r²SCAN run on Cu7Ag (Cmmm) finished: optical dielectric constant (imaginary part, 633 nm) = 7.8
r²SCAN run on Ir2Ca2O7 (Fd-3m) finished: ε_1 at 633 nm = -0.38, optical dielectric constant (imaginary part, 633 nm) = 0.72
r²SCAN run on Zr5HfC5 (C2/m) finished: ε_1 at 633 nm = 1.0
r²SCAN run on Pt12Si5 (I4/m) finished: ε_1 at 633 nm = -0.14